Calculated properties

Within r2SCAN meta-GGA, α-Sm2S3 is found to have a static dielectric constant ε_0 of 18. In experiments on Sm2S3 (phase not stated), the static permittivity is 18 (at 1 kHz).
Ca3Ti2O7 in Cmc21 (at 300 K) was studied in r2SCAN meta-GGA, where its median free path of the heat carriers equals 17 nm, its median v_g (heat carriers) equals 3.7 km/s and its median heat-carrier lifetime equals 4.3 ps.